Ca2LaSn [P4/mmm] by r2SCAN meta-GGA -> ratio of absorption cross-section to particle volume for a small sphere suspended in water at wavelengths of 400 to 700 nm 20 μm²/μm³, ratio of absorption cross-section to particle volume for a small sphere suspended in water at wavelengths of 700 to 1350 nm 7.0 μm²/μm³
RaLaCl4 [#15] by r2SCAN+rVV10 -> ratio of absorption cross-section to particle volume for a small sphere suspended in water at wavelengths of 400 to 700 nm 12 μm²/μm³, ratio of absorption cross-section to particle volume for a small sphere suspended in water at wavelengths of 700 to 1350 nm 6.9 μm²/μm³
Sc2Ni12P7 [#174] by r2SCAN meta-GGA -> ratio of absorption cross-section to particle volume for a small sphere suspended in water at wavelengths of 400 to 700 nm 17 μm²/μm³, ratio of absorption cross-section to particle volume for a small sphere suspended in water at wavelengths of 700 to 1350 nm 6.1 μm²/μm³
BaBiSb [P21/m] by r2SCAN+rVV10 -> ratio of absorption cross-section to particle volume for a small sphere suspended in water at wavelengths of 400 to 700 nm 14 μm²/μm³, ratio of absorption cross-section to particle volume for a small sphere suspended in water at wavelengths of 700 to 1350 nm 4.1 μm²/μm³
Ti6WRh5 [#65] by r2SCAN meta-GGA -> ratio of absorption cross-section to particle volume for a small sphere suspended in water at wavelengths of 400 to 700 nm 11 μm²/μm³, ratio of absorption cross-section to particle volume for a small sphere suspended in water at wavelengths of 700 to 1350 nm 4.6 μm²/μm³
ScGa2 [#65] by r2SCAN meta-GGA -> ratio of absorption cross-section to particle volume for a small sphere suspended in water at wavelengths of 400 to 700 nm 12 μm²/μm³, ratio of absorption cross-section to particle volume for a small sphere suspended in water at wavelengths of 700 to 1350 nm 4.5 μm²/μm³
Sc2Co3Zn [#194] by r2SCAN meta-GGA -> ratio of absorption cross-section to particle volume for a small sphere suspended in water at wavelengths of 400 to 700 nm 15 μm²/μm³, ratio of absorption cross-section to particle volume for a small sphere suspended in water at wavelengths of 700 to 1350 nm 4.4 μm²/μm³
YRh4B [P6/mmm] by r2SCAN meta-GGA -> ratio of absorption cross-section to particle volume for a small sphere suspended in water at wavelengths of 400 to 700 nm 12 μm²/μm³, ratio of absorption cross-section to particle volume for a small sphere suspended in water at wavelengths of 700 to 1350 nm 4.1 μm²/μm³
TaNb14Ru [P4/mmm] by r2SCAN meta-GGA -> ratio of absorption cross-section to particle volume for a small sphere suspended in water at wavelengths of 400 to 700 nm 12 μm²/μm³, ratio of absorption cross-section to particle volume for a small sphere suspended in water at wavelengths of 700 to 1350 nm 4.2 μm²/μm³
MgNi4Zn5 [P4/mmm] by r2SCAN meta-GGA -> ratio of absorption cross-section to particle volume for a small sphere suspended in water at wavelengths of 400 to 700 nm 21 μm²/μm³, ratio of absorption cross-section to particle volume for a small sphere suspended in water at wavelengths of 700 to 1350 nm 4.7 μm²/μm³
NiPdPt [#63] by r2SCAN meta-GGA -> ratio of absorption cross-section to particle volume for a small sphere suspended in water at wavelengths of 400 to 700 nm 14 μm²/μm³, ratio of absorption cross-section to particle volume for a small sphere suspended in water at wavelengths of 700 to 1350 nm 2.9 μm²/μm³
Ti3TaAl2 [#164] by r2SCAN meta-GGA -> ratio of absorption cross-section to particle volume for a small sphere suspended in water at wavelengths of 400 to 700 nm 12 μm²/μm³, ratio of absorption cross-section to particle volume for a small sphere suspended in water at wavelengths of 700 to 1350 nm 4.8 μm²/μm³
Pd6TeSe [Amm2] by r2SCAN meta-GGA -> ratio of absorption cross-section to particle volume for a small sphere suspended in water at wavelengths of 400 to 700 nm 18 μm²/μm³, ratio of absorption cross-section to particle volume for a small sphere suspended in water at wavelengths of 700 to 1350 nm 5.7 μm²/μm³
LaPdGa11 [C2/m] by r2SCAN meta-GGA -> ratio of absorption cross-section to particle volume for a small sphere suspended in water at wavelengths of 400 to 700 nm 7.1 μm²/μm³, ratio of absorption cross-section to particle volume for a small sphere suspended in water at wavelengths of 700 to 1350 nm 1.9 μm²/μm³
CuNi2O4 [Fd-3m] by r2SCAN+U -> ratio of absorption cross-section to particle volume for a small sphere suspended in water at wavelengths of 400 to 700 nm 32 μm²/μm³, ratio of absorption cross-section to particle volume for a small sphere suspended in water at wavelengths of 700 to 1350 nm 16 μm²/μm³
Zr3RhN [#63] by r2SCAN meta-GGA -> ratio of absorption cross-section to particle volume for a small sphere suspended in water at wavelengths of 400 to 700 nm 18 μm²/μm³, ratio of absorption cross-section to particle volume for a small sphere suspended in water at wavelengths of 700 to 1350 nm 4.6 μm²/μm³